Q: What does GGA-PBEsol give for B2 TiPt (space group Pm-3m, cubic)?
A: The theoretical density is 13.04 g/cm^3, the average nearest-neighbour interatomic distance is 2.719 Å, the lattice parameter a is 3.140 Å and the ⟨d⟩ from the Ti site to its 8 NNs is 2.719 Å.
As measured, it has a = 3.192 Å (B2).

Q: What does GGA-PBEsol give for tetragonal MgF2?
A: The theoretical density is 3.137 g/cm^3, the average nearest-neighbour interatomic distance is 1.990 Å, the lattice parameter a is 4.640 Å, the c is 3.064 Å and the ⟨d⟩ from the Mg site to its 6 NNs is 1.999 Å.
As measured, it has a density of 3.18 g/cm³ (sellaite) and a = 4.62 Å (tP6).

Task: estimate the GGA-PBE result for B20 NiSi (space group P213) (+2% uniaxial strain along [001]).
Answer: theoretical density 6.228 g/cm^3, average nearest-neighbour interatomic distance 2.368 Å, shortest bond length from Si to its first coordination sphere 2.368 Å, maximum distance from Si to its first-shell neighbors 2.475 Å and mean strain normal to the load axis -0.810 %
In the lab, unstrained NiSi (B31 (MnP type), Pnma) shows a density of 5.86 g/cm³.

Q: What does GGA-PBEsol give for V6Zn2CSe (space group P4/mmm, tetragonal)?
A: The theoretical density is 5.931 g/cm^3, the average nearest-neighbour interatomic distance is 2.189 Å, the lattice parameter a is 4.236 Å, the c is 8.230 Å and the average distance from the V site to its first coordination shell is 2.060 Å.

Task: estimate the GGA-PBEsol result for ZrAu2 (space group I4/mmm, tetragonal).
Answer: theoretical density 14.72 g/cm^3, average nearest-neighbour interatomic distance 2.883 Å, lattice parameter a 3.541 Å, c 8.733 Å and ⟨d⟩ from the Zr site to its 10 NNs 2.903 Å
When it is measured, a = 3.53 Å (MoSi2 type).

Task: estimate the GGA-PBEsol result for ZrSi5Ge5C (space group Cm, monoclinic).
Answer: theoretical density 4.235 g/cm^3, average nearest-neighbour interatomic distance 2.249 Å, lattice parameter a 12.11 Å, b lattice parameter 3.901 Å, c 11.20 Å and cell angle beta (conventional cell) 115.9 degrees

Q: What does GGA-PBE give for Ta2Nb2CrWN6 (space group P-6, hexagonal) (remark: doubtful)?
A: The theoretical density is 10.88 g/cm^3, the average nearest-neighbour interatomic distance is 2.066 Å, the lattice parameter a is 5.160 Å, the c is 5.741 Å and the ⟨d⟩ from the Cr site to its 6 NNs is 2.104 Å.

Q: What does r2SCAN+rVV10 give for SnReS4 (space group P2/m, monoclinic)?
A: The theoretical density is 5.918 g/cm^3, the average nearest-neighbour interatomic distance is 2.417 Å, the lattice parameter a is 5.546 Å, the b lattice parameter is 3.387 Å, the c is 6.479 Å and the cell angle beta (conventional cell) is 92.70 degrees.

Q: What does GGA-PBEsol give for GeTi5C5Sn (space group Cm, monoclinic)?
A: The theoretical density is 5.823 g/cm^3, the average nearest-neighbour interatomic distance is 2.093 Å, the lattice parameter a is 5.621 Å, the b lattice parameter is 9.634 Å, the c is 5.495 Å and the cell angle beta (conventional cell) is 109.9 degrees.

Q: What does GGA-PBE give for WC-type TaC?
A: The theoretical density is 13.79 g/cm^3, the average nearest-neighbour interatomic distance is 2.275 Å, the lattice parameter a is 3.053 Å, the c is 2.878 Å and the ⟨d⟩ from the Ta site to its 6 NNs is 2.275 Å.
Experiment gives TaC (Fm-3m) a density of 14.3 g/cm³ (298 K).

Task: estimate the r²SCAN result for NaBiSe2 (space group R-3m, rhombohedral).
Answer: theoretical density 6.033 g/cm^3, average nearest-neighbour interatomic distance 2.976 Å, lattice parameter a 4.197 Å, c 21.10 Å and ⟨d⟩ from the Na site to its 6 NNs 3.032 Å
In experiments on NaBiSe2 (NaCl type, disordered cations, Fm-3m), the density is 6.4 g/cm³ (powder, pycnometer).

Q: What does GGA-PBE give for colquiriite-type LiCaVF6?
A: The theoretical density is 3.031 g/cm^3, the average nearest-neighbour interatomic distance is 2.006 Å, the lattice parameter a is 5.197 Å, the c is 9.930 Å and the ⟨d⟩ from the V site to its 6 NNs is 1.956 Å.
Experiment gives it a = 5.131, c = 9.78 Å (LiCaAlF6 type).

Task: estimate the GGA-PBEsol result for LiInTe2 (space group Imma).
Answer: theoretical density 5.977 g/cm^3, average nearest-neighbour interatomic distance 2.919 Å, lattice parameter a 8.348 Å, b lattice parameter 11.90 Å and c 8.436 Å
Measurements on LiInTe2 (tetragonal, I-42d) find a density of 4.87 g/cm³.

Task: estimate the GGA-PBE result for cubic perovskite KNiF3 (space group Pm-3m, cubic) (under biaxial strain of -1.5% in the (001) plane).
Answer: theoretical density 3.921 g/cm^3, average nearest-neighbour interatomic distance 2.175 Å, shortest bond length from K to its first coordination sphere 2.827 Å, maximum distance from K to its first-shell neighbors 2.863 Å and relative change in the (001) interplanar spacing 0.987 %
As measured, unstrained KNiF3 (cubic perovskite, Pm-3m) has a density of 3.986 g/cm³ (298 K, X-ray density).

Q: What does GGA-PBEsol give for LiNbSe3 (space group R-3c, rhombohedral)?
A: The theoretical density is 5.087 g/cm^3, the average nearest-neighbour interatomic distance is 2.527 Å, the lattice parameter a is 6.750 Å, the c is 16.71 Å and the ⟨d⟩ from the Se site to its 3 NNs is 2.536 Å.

Q: What does GGA-PBEsol give for PdNi2 (space group Immm, orthorhombic)?
A: The theoretical density is 10.41 g/cm^3, the average nearest-neighbour interatomic distance is 2.512 Å, the lattice parameter a is 2.609 Å, the b lattice parameter is 3.519 Å, the c is 7.776 Å and the ⟨d⟩ from the Pd site to its 12 NNs is 2.572 Å.